First-principles data

polar o-phase (Pca21) Hf₀.₅Zr₀.₅O₂ (101) film with 8 layers of metal ions and vacuum on both sides, c-axis polarization, plane-by-plane Hf/Zr alternation, top and bottom each with 3 × (2 F in place of one O) per 37 Å² cell
functional: r2SCAN on r2SCAN+rVV10 geometries
remark: not checked against measurements; includes the effect of the field from its faces' net charge; the bare film is only metastable; it may have no barrier to the lower form; only metastable
energy change from the bare film (per O replaced by 2 F, taking up HF and giving off H2O, negative if favorable): -2.273 eV

freestanding (100)-oriented antipolar Pbca ZrO₂ thin film with a thickness of 6 cation layers, planes indexed in a 10.1 Å × 5.3 Å × 5.1 Å cell, 3 O → 2 N exchanges at a coverage of 1 per 27 Å² cell on each face
functional: PBEsol on r2SCAN+rVV10 geometries
remark: not checked against measurements; the bare film is only metastable
energy change from the bare film (per 3 O replaced by 2 N, taking up NH3 and giving off H2O, negative if favorable): 4.403 eV